First-principles data

compound  symmetry  experimental value  theory  modulus of rigidity [GPa]  Young's modulus [GPa]  Poisson's ratio ν  density ρ [g cm⁻³]  K [GPa]  universal anisotropy index A^U
L21 VFe2Si  -  -  r²SCAN  131  326  0.24  7.10  209  0.15
Al3Co2Si  No. 227  -  r²SCAN  107  264  0.23  5.04  165  0.02
MnLaSrO4  No. 107  -  r²SCAN+U  70.0  181  0.30  6.07  147  0.51
CoLaGe3  No. 107  -  r²SCAN  59.4  149  0.26  7.43  103  0.03
C8H12Br2Se  C2/c  -  r²SCAN+rVV10  6.4  16.6  0.29  2.40  12.7  0.57
As2Se3  No. 12  As2Se3 (amorphous): shear modulus = 7.1 GPa (ultrasonic sound velocity), Poisson's ratio = 0.29, bulk modulus = 14 GPa (adiabatic); As2Se3 (amorphous, glass): Young's modulus = 18.3 GPa, density = 4.64 g/cm³  r²SCAN+rVV10  20.4  49.2  0.21  5.31  24.1  2.1
LaY2Ru  Cmcm  -  r²SCAN  19.1  50.1  0.31  6.04  42.4  0.63
PdAgTe2  No. 51  -  r²SCAN  17.0  47.7  0.40  8.30  79.0  0.59
HgCuAgGeS4  No. 82  -  r²SCAN  21.6  58.6  0.36  5.55  68.5  0.86
TlZnLa  No. 194  -  r²SCAN  41.1  100  0.22  8.63  56.9  0.58
ScTa2Ru3  P4/mmm  -  r²SCAN  93.3  245  0.31  12.4  219  0.02
Au2Pd7  No. 162  -  r²SCAN  49.9  137  0.37  13.5  177  1.1
BaNb2O11P2  No. 166  -  r²SCAN  52.7  131  0.25  3.95  79.4  0.80
MnPt2Si  No. 63  -  r²SCAN  65.1  175  0.34  13.2  180  0.95
RuNb5  No. 123  -  r²SCAN  53.6  148  0.38  9.10  200  0.38
LiAl2PN4  I-42m  -  r²SCAN  115  287  0.25  3.13  188  1.7
AlCuScY  No. 216  -  r²SCAN  35.5  92.3  0.30  4.53  77.4  0.51
BaCo2P2O8  No. 147  -  r²SCAN+U  20.9  57.6  0.38  3.69  78.0  0.70
AlAg2Ba2  No. 15  -  r²SCAN  12.3  32.4  0.32  5.65  28.5  0.59
PtRh2YB  No. 123  -  r²SCAN  80.3  212  0.32  11.2  197  0.51
half-Heusler SnCuMg  -  -  r²SCAN  39.3  100  0.27  5.82  73.5  0.01
ZrHf3N3  No. 217  -  r²SCAN  114  292  0.28  11.9  222  0.09
La4Pd5Pt2  P2/m  -  r²SCAN  26.2  72.2  0.38  9.90  96.6  0.13
Ga2NiY6  No. 189  -  r²SCAN  28.7  74.0  0.29  5.22  58.2  0.32
Sn2AuPd2  No. 156  -  r²SCAN  17.4  49.6  0.43  11  114  2.3
Al2Ga  No. 62  -  r²SCAN  22.7  62.2  0.37  4.21  79.6  0.24
InRhTm4  No. 216  -  r²SCAN  36.4  93.2  0.28  9.90  70.8  0.00
TiW2Ir9  P4/mmm  -  r²SCAN  231  569  0.23  20.6  354  0.19
V5MgO12  No. 1  -  r²SCAN+U  35.9  91.7  0.28  3.24  69.0  0.33
C4H10Cl3N2O2U  P-1  -  r²SCAN+rVV10  8.1  20.8  0.28  2.77  13.4  2.6
VSc3Mg2S8  No. 166  -  r²SCAN  28.4  75.9  0.34  2.77  77.3  0.88
C16H22CdN4O8  No. 2  -  r²SCAN+rVV10  9.1  24.3  0.34  1.82  23.2  4.6